DFT results

r2SCAN+rVV10 predicts that As substituting for Si in ZrCoSi in P4/nmm (1 in 8) has a density of states within about 0.4 eV of the Fermi energy of 0.610 states/eV per atom. DFT (PBEsol) predicts that Ca replacing Na in alpha-UNa2O4 (1 out of 8) has a total magnetic moment per cell of 1 μ_B and a maximum local spin moment of 0.215 μ_B. DFT-LDA predicts that the (100) surface plane of AgCd2GaSe4 (silver cadmium gallium selenide) in I-42m (d_slab = 6.0 Å) (remark: doubtful: it includes the strain energy of another functional's geometry) has a γ_surf of 0.73 J/m². r2SCAN meta-GGA predicts that the AlCdSbSe (11-20) surface in R3m (d_slab = 6.5 Å) has an E_vac − E_CBM of 4.20 eV. PET-OMat-S (machine-learned potential) gives Ag replacing Co (14-fold site) in RuCo2Ni2Al5 intermetallic in Cm (1 out of 6) a ΔE_sub of 1.45 eV. rev-vdW-DF2 gives a nanosheet of Ni2AsSe2 in P6_3/mmc (2 monolayers) a density of states within about 0.2 eV of the Fermi energy of 0.576 states/eV per atom. DFT (PBEsol) predicts that the (100) surface of CeCoGeH in P4/nmm (9.9 Å film) has a density of states within about 0.2 eV of the Fermi energy of 2.011 states/eV per atom. r2SCAN meta-GGA gives the (100) surface of Nb2Au in P4/nmm (10.1 Å film) an E_vac − EF of 3.75 eV.